Calculated properties

compound & space group & system & method & remark & average DOS within approximately ±0.2 eV of the Fermi level [states/eV per atom] & spin polarisation of the electronic states near the Fermi level [%] & maximum atom-resolved spin moment [μB] \\
\hline
Ba$_{2}$FeNbO$_{6}$ & P4/mmm & -3% biaxial strain in the (110) plane & DFT-LDA & not the ground state & 0.271 & -38.29 & 2.763 \\